[r2SCAN+rVV10] TiO2 in the rutile structure with Sn occupying 1 of the Ti sites in 8 formula units, (110) film at +2% biaxial strain, space group Cm, the ideal rutile cell's axes a ≤ b (remark: not checked against measurements; undoped rutile TiO2 comes out much too soft; includes local shifts around the defects): mean polar off-centring of titanium along the a axis = 0.024 Å, average Ti polar off-centering along b = 0.024 Å, mean Ti polar displacement along the c axis = 0.033 Å
[r2SCAN+rVV10] Hf-substituted perovskite SrTiO3 (1 Hf on Ti sites per 4 formula units), (001)-oriented film under -1% biaxial strain, space group P4, pseudocubic setting with a ≤ b (remark: not checked against measurements; functionals give different space groups; for one orientation of the dopants; omits the quantum motion that keeps real SrTiO3 non-polar; includes local shifts around the defects): mean polar off-centring of titanium along the a axis = 0.000 Å, average Ti polar off-centering along b = 0.000 Å, mean Ti polar displacement along the c axis = 0.086 Å